Calculated properties

Task: estimate the r2SCAN+rVV10 result for tantalum(IV) selenide (R3m) (layer: kind 1 of 2).
Answer: exfoliation energy (E_exf) 24.4 meV/Å^2, energy per atom required to isolate a layer from the bulk 85 meV atom⁻¹, N(EF) of the monolayer 0.57 per eV per atom, work function of the layer 4.78 eV and monolayer thickness t (top to bottom atomic plane) 3.26 Å

Q: What does r2SCAN+rVV10 give for LaIBr (Cmcm)?
A: The exfoliation energy (E_exf) is 14.6 meV/Å^2, the energy per atom required to isolate a layer from the bulk is 71 meV atom⁻¹, the N(EF) of the monolayer is 0.33 per eV per atom, the work function of the layer is 3.79 eV and the monolayer thickness t (top to bottom atomic plane) is 4.05 Å.

Task: estimate the r2SCAN+rVV10 result for Mg₂CdBr₆ (P-31m).
Answer: exfoliation energy (E_exf) 11.8 meV/Å^2, energy per atom required to isolate a layer from the bulk 51 meV atom⁻¹, ionization potential of the 2D sheet 7.71 eV and electron affinity (EA) of a single layer 3.10 eV

Task: estimate the r2SCAN+rVV10 result for TlAgTeO₃ (Iba2).
Answer: exfoliation energy (E_exf) 29.5 meV/Å^2, energy per atom required to isolate a layer from the bulk 69 meV atom⁻¹ and ionization potential of the 2D sheet 5.12 eV

Q: What does r2SCAN+rVV10 give for CaAu₂F₁₂ (P-4m2)?
A: The exfoliation energy (E_exf) is 10.0 meV/Å^2, the energy per atom required to isolate a layer from the bulk is 24 meV atom⁻¹, the exfoliation energy relative to a lower-energy bulk stacking is 10.4 meV/Å^2 and the ionization potential of the 2D sheet is 10.28 eV.

Task: estimate the r2SCAN+rVV10 result for GaGeSe₃ (P-31m).
Answer: exfoliation energy (E_exf) 16.7 meV/Å^2, energy per atom required to isolate a layer from the bulk 59 meV atom⁻¹, exfoliation energy relative to a lower-energy bulk stacking 18.2 meV/Å^2, ionization potential of the 2D sheet 6.12 eV and electron affinity (EA) of a single layer 4.49 eV

Q: What does r2SCAN+rVV10 give for ScInTe3 (Cmc21)?
A: The exfoliation energy (E_exf) is 16.3 meV/Å^2, the energy per atom required to isolate a layer from the bulk is 49 meV atom⁻¹ and the ionization potential of the 2D sheet is 5.45 eV.

Task: estimate the r2SCAN+rVV10 result for HgUO2(TeO3)2 (C2/m).
Answer: exfoliation energy (E_exf) 42.7 meV/Å^2, energy per atom required to isolate a layer from the bulk 115 meV atom⁻¹ and ionization potential of the 2D sheet 5.72 eV

Task: estimate the r2SCAN+rVV10 result for Ca₆RhPd (C2/m).
Answer: exfoliation energy (E_exf) 53.4 meV/Å^2, energy per atom required to isolate a layer from the bulk 307 meV atom⁻¹, N(EF) of the monolayer 0.61 per eV per atom, work function of the layer 2.59 eV and monolayer thickness t (top to bottom atomic plane) 3.66 Å

Task: estimate the r2SCAN+rVV10 result for BaIr₂F₁₂ (P-1).
Answer: exfoliation energy (E_exf) 17.5 meV/Å^2, energy per atom required to isolate a layer from the bulk 28 meV atom⁻¹ and ionization potential of the 2D sheet 8.13 eV

Task: estimate the r2SCAN+rVV10 result for CrHfSe4 (P2/m).
Answer: exfoliation energy (E_exf) 21.8 meV/Å^2, energy per atom required to isolate a layer from the bulk 82 meV atom⁻¹, N(EF) of the monolayer 0.38 per eV per atom, work function of the layer 6.13 eV and net magnetisation M of the isolated layer 2.42 μB per formula unit

Task: estimate the r2SCAN+rVV10 result for CdSe6Br2 (C2/m).
Answer: exfoliation energy (E_exf) 19.9 meV/Å^2, energy per atom required to isolate a layer from the bulk 83 meV atom⁻¹, ionization potential of the 2D sheet 5.76 eV and electron affinity (EA) of a single layer 4.22 eV